HSE06 gives the (100) face of BeZnSn2As4 (beryllium zinc tin arsenide) (I-4, #82) (film thickness 14.3 Å) a theoretical lowest direct band-gap energy E_dir of 1.564 eV.
r2SCAN+SOC predicts that a Si dopant on a Ge site in Mg2AgGeTe4 (I-42m, #121) (site fraction 1/5) (remark: doubtful: it includes the strain energy of another functional's geometry) has a substitutional energy of 0.00 eV.
LDA gives Sc2NiIn intermetallic (P4/mmm, #123) (remark: doubtful: it includes the strain energy of another functional's geometry) a ΔE_f of -0.52 eV/atom.
optB86b-vdW predicts that a neutral Ga vacancy in Ti2Pd2InGa intermetallic (P-6m2, #187) (vs. pure elements, 36 atoms/cell) (remark: doubtful: it includes the strain energy of another functional's geometry) has a formation energy E_f of 1.15 eV.
PBEsol predicts that a Se dopant on a S site (6-fold site) in Sc6ZrS8 (scandium zirconium sulfide) (Fm-3m, #225) (site fraction 1/32) has a D(E) averaged from about 0.4 eV below to about 0.4 eV above E_F of 0.500 states/eV per atom.
r2SCAN+SOC gives Sr3PdP4 (strontium palladium phosphide) (Immm, #71) a D(E) averaged from about 0.4 eV below to about 0.4 eV above E_F of 0.257 states/eV per atom.
PBEsol gives the (110) face of Mo3Cr4 intermetallic (I4/mmm, #139) (film thickness 6.3 Å) a surface formation energy of 3.18 J/m².
r2SCANh predicts that a neutral H interstitial in MgFePO5 (P1) (32-atom cell) has a theoretical widest gap in the density of states around E_F of 2.040 eV and a theoretical ε(lowest unoccupied) − ε(highest occupied) of 0.000 eV.
MGGAC predicts that a sheet of PbI2 (lead iodide) (P3m1, #156) (1L) has an IP of 6.88 eV.
vdW-DF-cx predicts that YInSn intermetallic (P3m1, #156) has a D(E) averaged from about 0.2 eV below to about 0.2 eV above E_F of 0.171 states/eV per atom and an average v_F of 4.647 10⁵ m/s.
PBEsol gives the (11-20) face of YAgSe2 (yttrium silver selenide) (P-3m1, #164) (film thickness 4.0 Å) an electron affinity (EA) of 4.04 eV.
rVV10 predicts that MnFe4Ge3 (Im-3m) has a net spin moment of 0.38 Bohr magnetons per atom.